[DFT (r2SCAN)] orthorhombic Ga4Ni2Lu3 [Pnma]: bulk modulus = 101 GPa
[DFT (r2SCAN)] monoclinic Mo2P3 [C2/m]: bulk modulus = 123 GPa